Calculated properties

KSn(C2O4)F [P21/c]; r²SCAN+rVV10; effective mass of electrons 3.40 m₀
CaGeAs [P4/nmm]; r2SCAN meta-GGA; absorptive part of the interband relative permittivity at 3 eV 9.4; absorptive part of the interband relative permittivity at 5 eV 12